{"formula": "zincblende SiC", "case": "Li substituting for C, net charge +3, off-centre Li in the optimised geometry, akin to an interstitial with an adjacent vacancy", "xc": "r2SCAN meta-GGA", "Li–C distance for the 3 nearest C atoms among the neighbors of Li and of its initial site [Å]": 1.94, "Li–C stretching force constant for the 3 nearest C atoms among the neighbors of Li and of its initial site [eV/Å²]": 4.7, "Li–Si distance for the 3 nearest Si atoms among the neighbors of Li and of its initial site [Å]": 2.31, "Li–Si stretching force constant for the 3 nearest Si atoms among the neighbors of Li and of its initial site [eV/Å²]": 4.4, "Li–Si distance (4th to 6th nearest Si among the neighbors of Li and of its initial site) [Å]": 2.35, "stretching constant k(Li–Si) for the 4th–6th nearest Si among atoms neighboring Li or its starting site [eV/Å²]": 3.6}